Calculated properties

Within DFT-r2SCAN, Ba4Y2Cu6O13 (Pmmm) is found to have a rms displacement at 298 K (Ba, a) of 0.079 Å, a rms displacement at 298 K (Ba, b) of 0.082 Å, a rms displacement at 298 K (Ba, c) of 0.086 Å, a rms displacement at 298 K (Y, a) of 0.067 Å, a rms displacement at 298 K (Y, b) of 0.066 Å and a rms displacement at 298 K (Y, c) of 0.075 Å.

Within r2SCAN+SOC, holes in the valence band of SrBa2TeO6 (R-3) is found to have a Seebeck coefficient at 300 K (doping 1e+18 per cm³) of 782 μV/K, a Seebeck coefficient at 300 K (doping 1e+19 per cm³) of 584 μV/K, a Seebeck coefficient at 300 K (doping 1e+20 per cm³) of 387 μV/K and a Seebeck coefficient at 300 K (doping 1e+21 per cm³) of 195 μV/K.

GeV4Te4S4 (F-43m) was studied in DFT-r2SCAN, where its mean phonon frequency equals 193 cm-1, its Debye temperature of the mean phonon frequency equals 370 K, its widest phonon gap equals 42 cm-1, its zero point energy equals 35.9 meV/atom and its isochoric specific heat at 298 K equals 0.325 J/(g K).

Within DFT-r2SCAN, Ga2SeS2 (Imm2) (temp. 300 K) is found to have a median speed (heat carriers along the worst direction) of 1.7 km/s and a median lifetime (heat carriers along the worst direction) of 46 ps.

Within r2SCAN+rVV10, magnesium indium selenide (MgIn2Se4) (R-3m) (temp. 600 K) is found to have a lattice thermal conductivity of 2.8 W/(m K), an isotopically pure lattice thermal conductivity of 2.9 W/(m K), a lattice thermal conductivity in 100 nm grains of 2.2 W/(m K), a lattice thermal diffusivity of 1.9 mm²/s, an isochoric heat capacity of 1.51 MJ/(m³ K) and a heat capacity weighted anharmonic linewidth percent of frequency of 4.1.

In experiments on Ag (Fm-3m), the thermal conductivity is 429 W/(m K) (bulk). Within DFT-r2SCAN, 4H-Ag (P63/mmc) (at 300 K) (remark: metallic, and in good metals electrons carry most of the heat; the lattice part leaves out scattering by electrons, so may be too high) is found to have an electronic thermal conductivity by Wiedemann Franz at 300 K of 380 W/(m K), a lattice thermal conductivity of 3.0 W/(m K), an isotopically pure lattice thermal conductivity of 3.0 W/(m K), a lattice thermal conductivity in 100 nm grains of 2.7 W/(m K), a lattice thermal diffusivity of 1.3 mm²/s, an isochoric heat capacity of 2.34 MJ/(m³ K) and a heat capacity weighted anharmonic linewidth percent of frequency of 3.5.

Holes in SnBrCl (Pnma) was studied in HSE06+SOC, where its highest power factor over relaxation time (300 K) equals 20 ×10¹⁰ W/(m K² s), its highest power factor over relaxation time (600 K) equals 38 ×10¹⁰ W/(m K² s) and its highest power factor over relaxation time (900 K) equals 47 ×10¹⁰ W/(m K² s).

N-type conduction in α-BiSeO3Cl was studied in r2SCAN+SOC, where its Seebeck coefficient at 300 K (doping 1e+18 per cm³) equals -634 μV/K, its Seebeck coefficient at 300 K (doping 1e+19 per cm³) equals -437 μV/K, its Seebeck coefficient at 300 K (doping 1e+20 per cm³) equals -252 μV/K and its Seebeck coefficient at 300 K (doping 1e+21 per cm³) equals -104 μV/K.

Within r2SCAN+rVV10, CuSr2O2Br2 (I4/mmm) is found to have a mean on site force constant (Sr) of 109 N/m, a mean on site force constant (Cu) of 184 N/m, a mean on site force constant (O) of 129 N/m and a mean on site force constant (Br) of 58 N/m.

Ga4InCuTe8 (P-42m) (temp. 600 K) was studied in r2SCAN+rVV10, where its frequency below which heat is carried (50%) equals 32 cm-1 and its frequency below which heat is carried (90%) equals 64 cm-1.

KFe2S3 (Cmcm) was studied in DFT-r2SCAN, where its formation energy equals -0.9 eV per atom.

N-type conduction in WInLaO6 (P-31c) was studied in HSE06+SOC, where its highest power factor over relaxation time (300 K) equals 4.3 ×10¹⁰ W/(m K² s), its highest power factor over relaxation time (600 K) equals 11 ×10¹⁰ W/(m K² s) and its highest power factor over relaxation time (900 K) equals 16 ×10¹⁰ W/(m K² s).

SnGaAgSe4 (I-4) was studied in r2SCAN+rVV10 and r2SCAN (remark: signs depend on the cell's orientation), where its piezoelectric stress coefficient (e14) equals 0.17 C/m², its piezoelectric stress coefficient (e15) equals -0.03 C/m², its piezoelectric stress coefficient (e31) equals 0.03 C/m² and its piezoelectric stress coefficient (e36) equals 0.15 C/m².

cobalt metastannate (CoSnO3) (R3c) was studied in r2SCAN+U, where its nearest neighbours (Co–O) equals 2.04 Å and its nearest neighbours (Sn–O) equals 2.04 Å.

Within r2SCAN+U, FeAg2F5 (Immm) is found to have a nearest neighbours (Fe–F) of 1.93 Å and a nearest neighbours (Ag–F) of 2.43 Å.

Within r2SCAN+U, Mn2RbCs2F7 (I4/mmm) (temp. 300 K) is found to have a median speed (heat carriers along the worst direction) of 1.6 km/s and a median lifetime (heat carriers along the worst direction) of 20 ps.